Q: What does r2SCAN+U give for KMnAlO4 (No. 10)?
A: The K-site V_zz is -5.86 ×10²¹ V/m², the quadrupole asymmetry parameter for potassium is 0.45, the modulus of the potassium nuclear quadrupole coupling e²Qq/h is 8.54 MHz, the highest K NQR frequency is 4.41 MHz, the Mn-site V_zz is -3.14 ×10²¹ V/m² and the quadrupole asymmetry parameter for manganese is 0.62.

Task: estimate the DFT-r2SCAN result for TaZn2 (No. 227).
Answer: Ta-site V_zz 0.00 ×10²¹ V/m², Zn-site V_zz 4.80 ×10²¹ V/m², quadrupole asymmetry parameter for zinc 0.00, modulus of the zinc nuclear quadrupole coupling e²Qq/h 14.2 MHz and highest Zn NQR frequency 4.25 MHz